Simulation summary

Calculations on a vacancy of O in monoclinic HfO2 (space group P21/c) (charge +1, spin 1/2, on the O site with 3 Hf at a mean 2.08 Å, about C1 symmetry, nucleus: Hf with 7 O at 2.04 to 2.25 Å, 3.39 Å from the atom with the most spin) with DD-PBE0 on HSE06 geometries (remark: hardly checked against measurements for such a metal; the orbital term is left out, and may be large; the isotropic part lacks core polarization) yield an A_iso(¹⁷⁷Hf) of 14.7 MHz and a dipolar ¹⁷⁷Hf hyperfine coupling constant T (A∥ = a_iso + 2T) of 0.41 MHz. With DFT-HSE06, we obtain for a V(Zr) center in HfZrO4 (hafnium zirconate) (space group Pc) (polar orthorhombic phase, Hf and Zr in alternate (001) planes, charge -1, spin 1/2, about C1 symmetry, nucleus: Hf with 7 O at 2.06 to 2.38 Å, 3.23 Å from the atom with the most spin) (remark: the state is in doubt; the isotropic part lacks core polarization) an A_iso(¹⁷⁷Hf) of -5.23 MHz and a dipolar ¹⁷⁷Hf hyperfine coupling constant T (A∥ = a_iso + 2T) of -0.13 MHz. Calculations on Hf on Si's site next to interstitial O in α-quartz SiO2 (space group P3221) (charge -1, spin 1/2, about C1 symmetry, nucleus: Hf with 5 O at 1.94 to 2.05 Å, part of the defect, 2.04 Å from the atom with the most spin) with PBEsol on HSE06 geometries (remark: the isotropic part lacks core polarization) yield an A_iso(¹⁷⁷Hf) of -32.1 MHz and a dipolar ¹⁷⁷Hf hyperfine coupling constant T (A∥ = a_iso + 2T) of 1.11 MHz. With PBEsol on HSE06 geometries, we obtain for a vacancy of O in HfSiO4 (space group I41/amd) (charge +1, spin 1/2, about Cs symmetry, nucleus: Hf with 8 O at 2.09 to 2.27 Å, 3.65 Å from the atom with the most spin) (remark: this charge is never the stable one; the isotropic part lacks core polarization) an A_iso(¹⁷⁷Hf) of 25.8 MHz and a dipolar ¹⁷⁷Hf hyperfine coupling constant T (A∥ = a_iso + 2T) of 2.18 MHz.